Calculated properties

compound; system; theory; remark; result
α-cristobalite SiO2(101) surface with 4.9 single silanol groups per nm²; "band of the C-O stretch of CO bonded to Mo (the higher in wavenumber of 2 such; one mode per cell) at the reacting site after the step Mo(CO)6 → Mo(CO)5* + CO, in-plane cell area of 1.6 nm²"; GGA-PBEsol; "not checked against measurements; the product may have lower forms; rough, from few k-points"; infrared intensity (per cell, summed over both in-plane directions) 11 km/mol
Si(001)-2×1 surface without adsorbates; "band of the Ge-B stretch of BH2 bonded to two Ge (mixed with the skeletal bend at GeH bonded to B, Ge and two Si; the higher in wavenumber of 2 such; one mode per cell) at the reacting site after the step BH3(g) → BH2* + H* (at the two atoms of one dimer (bare Ge and bare Ge)), in-plane cell area of 2.4 nm²"; rev-vdW-DF2; "not checked against measurements; the product may have lower forms"; infrared intensity (per cell, field normal to the surface) 0.1 km/mol
bare beta-Si3N4 (0001); "band of the Si-N stretch of N bonded to Hf and two Si (mixed with the Hf-N stretch of N bonded to Hf and two Si; skeletal bend at Si bonded to four N; one mode per cell) at the reacting site after the step Hf(NEtMe)4 → Hf(NEtMe)3* + NEtMe*, in-plane cell area of 1.5 nm²"; rev-vdW-DF2; "not checked against measurements; the product may have lower forms; less sure, as it couples to atoms that were held"; infrared intensity (per cell, field normal to the surface) 56 km/mol
(-111) facet of monoclinic HfO2 hydroxylated to 2.3 terminal and 2.3 bridging OH sites per nm²; "band of the bend of OH bonded to two Hf (mixed with the skeletal bend at OH bonded to two Hf; symmetric Hf-O stretch of OH bonded to two Hf; the 5th highest in wavenumber of 5 such; 2 modes per cell) at the reacting site after the step O-H* + HfBr4 → O-HfBr3* + HBr, in-plane cell area of 1.3 nm²"; rev-vdW-DF2; "not checked against measurements; the product may have lower forms; less sure, as it couples to atoms that were held"; infrared intensity (per cell, field normal to the surface) 11 km/mol